Calculated properties

Crystal  Space group  Case  Method  Remark  Result  experiment
hexagonal Co3Cu  #187  -  DFT-PBEsol  -  a-axis length 2.461 angstrom; c lattice constant 8.079 angstrom; density 9.418 g cm⁻³; mean nearest-neighbour distance 2.425 angstrom; minimum first-shell coordination distance d_min of Cu 2.461 angstrom; d_max from Cu to its first coordination shell 2.526 angstrom  -
tetragonal FeMn2Pd2Pt  #99  uniaxial strain ∥ [110]: +3%  r2SCAN+rVV10  not the ground state  calculated VBM–CBM gap 0.0 eV  -
tetragonal MoNb3Ru2  #123  +1% isotropic strain within the (001) plane  DFT-HSE06  -  near-Fermi-level density of states (DOS, window half-width ≈ 0.2 eV) 0.449 states/eV per atom  -
tetragonal Fe5Hf4Y  #123  -  DFT-r2SCAN  -  formation energy from the elements 0.0 eV/atom  -
triclinic C52H46O4  #2  at p = 1 GPa  rVV10  without LO-TO splitting  maximum zone-center phonon frequency (no LO-TO splitting) 3179 cm⁻¹  -
orthorhombic IrPt2Ru3Sn3Ti3  #44  uniaxial strain ∥ [100]: +2.25%  MACE-MPA-0 (machine-learned potential)  -  ΔE vs. the undeformed cell 3.539 meV atom⁻¹; stress along the uniaxial loading direction (positive for tension) 3.153 GPa  -
stannite-type Cu2SiTe4Zn  -  +2.4% isotropic strain within the (001) plane  M06-HF  -  calculated VBM–CBM gap 5.6 eV  unstrained Cu2SiTe4Zn (tetragonal, I-42m): band gap = 1.47 eV
tetragonal GeInPt5  #123  -0.75% isotropic strain within the (001) plane  r2SCAN-L  -  near-Fermi-level density of states (DOS, window half-width ≈ 0.2 eV) 0.425 states/eV per atom  -
Ni4B  R-3m  -  SevenNet-0 (machine-learned potential)  -  elastic stiffness c44 26.45 GPa; Poisson's ratio ν_H in the Hill approximation 0.401; longitudinal wave velocity of the polycrystalline aggregate 5.233 km s⁻¹; isotropic aggregate V_S 2.132 km s⁻¹; Θ_D (elastic) 330.6 K  -
tetragonal AsBaMn  #129  -  DFT-PBEsol  -  near-Fermi-level density of states (DOS, window half-width ≈ 0.2 eV) 0.645 states/eV per atom; spin polarization near the Fermi level -31.01 %; maximum site-projected spin moment 1.918 Bohr magnetons; MAE density (easy axis if positive) 0.943 MJ/m³; atomic orbital magnetic moment (most magnetic element) 0.026 Bohr magnetons  -
tetragonal Mo3Nb5  #123  -  PET-OMat-S (machine-learned potential)  -  volume per atom 17 Å³ per atom  -
orthorhombic BaHfSe3  #38  -  SCAN  -  calculated VBM–CBM gap 0.6 eV  -
WRhNi2  I4/mmm  -1% biaxial strain in the (100) plane  WC  doubtful: the average over energy may be far from the value at the Fermi level itself, and can even change the other way  near-Fermi-level density of states (DOS, window half-width ≈ 0.2 eV) 0.717 states/eV per atom  -
rhombohedral FeLa2LiO6  #148  -3% isotropic strain within the (11-20) plane  PBEsol+U  not the ground state  net spin moment 0.3 μ_B/atom  -
Mg3S2Te  P-3m1  -2% uniaxial strain along [11-20]  DFT-PBEsol  -  ΔE vs. the undeformed cell 2.589 meV atom⁻¹; stress along the uniaxial loading direction (positive for tension) -2.060 GPa  -
Nb5Pb  Cmmm  +0.5% biaxial strain in the (010) plane  DFT-HSE06  -  calculated VBM–CBM gap 0.0 eV  -
cubic AlCoPtZr  #216  same cell size and shape as TiCoPtAl  DFT-PBEsol  -  calculated VBM–CBM gap 0.0 eV  -
monoclinic Cu2Ni3Sn2  #12  at p = 3 GPa  DFT-PBEsol  -  near-Fermi-level density of states (DOS, window half-width ≈ 0.2 eV) 0.589 states/eV per atom  -
tetragonal Ba2GaOSr  #123  -  DFT-PBEsol  -  bulk modulus B_0 38 GPa  -
tetragonal Ag2LiSbSe4  #82  -  DFT-PBEsol  -  volume per atom 26 Å³ per atom  -
trigonal ordered Na0.5Li0.5NbS2  #164  -  DFT-r2SCAN  -  lowest Γ-point phonon frequency excluding acoustic modes (imaginary reported as negative) 57.83 cm⁻¹  -
NbCrN  P4/nmm  +1.6% biaxial strain in the (100) plane, other dimensions held  PBEsol+DMFT  -  largest paramagnetic-state d-shell local moment at long times 0.150 Bohr magnetons; largest instantaneous d-shell moment m_inst 1.934 Bohr magnetons; quasiparticle mass enhancement factor m*/m_b 1.237  -
monoclinic AsGa2InNP  #6  Pm atomic arrangement with 56% mixed pairs  DFT-r2SCAN  -  volume per atom 19 Å³ per atom  -
tetragonal Ga2LaPt2  #129  -  DFT-PBEsol  -  formation energy from the elements -1.0 eV/atom  -
monoclinic CeSb5  #12  -  PET-OMat-S (machine-learned potential)  -  Θ_D (elastic) 181.0 K  -
monoclinic C4Cr2MoTa  #10  -  vdW-DF2  -  net spin moment 0.4 μ_B/atom  -
tetragonal CoIrSi2V2  #115  uniaxial strain ∥ [110]: +1%  DFT-r2SCAN  -  calculated direct band gap 0.613 eV  -
triclinic Cu2MgSSe3Si  #1  P1 atomic arrangement with 50% mixed pairs  PBEsol+U  -  calculated VBM–CBM gap 1.3 eV  -
monoclinic AgBiNi3Sb2  #8  -  DFT-r2SCAN  -  minimum first-shell coordination distance d_min of Ag 2.678 angstrom; d_max from Ag to its first coordination shell 3.346 angstrom  -
orthorhombic ordered HfS0.5Se0.5Te  #25  -  DFT-HSE06  doubtful: it includes the strain energy of another functional's geometry  formation energy from the elements -1.1 eV/atom  -
rhombohedral MgMnRu2  #166  -  DFT-PBEsol  -  near-Fermi-level density of states (DOS, window half-width ≈ 0.4 eV) 1.094 states/eV per atom; maximum site-projected spin moment 2.368 Bohr magnetons  -
tetragonal Al2Mn  #123  -  PET-OMat-S (machine-learned potential)  -  volume per atom 16 Å³ per atom  -